Simulation summary

compound  symmetry  functional  remark  result
YCu2GeP  I4mm  r²SCAN  -  density of states within about 0.2 eV of the Fermi energy 0.426 states/eV per atom; ħω_p (directional average) 4.613 eV; in-plane Drude plasma frequency 4.096 eV; Drude plasma energy ħω_p along the c axis 5.503 eV; direction-averaged ρλ 12.47 10⁻¹⁶ Ω m²; ρλ figure of merit for basal-plane transport 17.03 10⁻¹⁶ Ω m²
Ba$_2$AuAlO$_4$  #123  LDA  -  average volume per atom 15.0 Å^3/atom
ordered Cd$_{0.25}$Zn$_{0.75}$Te$_{0.5}$S$_{0.5}$  #38  PET-MAD-S 1.6 (machine-learned potential)  -  K$_0$ 54 GPa
TiMoCSi  Pmm2  PBEsol  -  average volume per atom 13.0 Å^3/atom
BaAuGe$_2$  #166  PBEsol  -  θ$_D$ from elastic constants 200.3 K
SiO$_2$ (silicon dioxide)  #46  r²SCAN  -  min. optical phonon freq. at Γ (imag. as negative) 79.24 cm^-1
ordered Mg$_{0.5}$Zn$_{0.5}$S  #166  LDA  -  average volume per atom 21.7 Å^3/atom
TiCo2In  Fm-3m  PBEsol  without LO-TO splitting  maximum zone-center phonon frequency (no LO-TO splitting) 235 cm^-1
MgLa2Y  P4/mmm  optB88-vdW  -  ΔH$_f$ -0.01 eV per atom
AgSiSb  #160  PET-OMat-S (machine-learned potential)  -  average volume per atom 29.5 Å^3/atom
In2Ga5Sb7  R3m  MACE-MPA-0 (machine-learned potential)  -  Hill shear modulus 22.33 GPa; Young's modulus (Voigt–Reuss–Hill average) 57.66 GPa; C$_{11}$ 81.40 GPa; C$_{12}$ 29.77 GPa; C$_{13}$ 25.39 GPa; C$_{33}$ 89.88 GPa
WZr$_3$C$_4$  #38  PBEsol  -  average volume per atom 15.1 Å^3/atom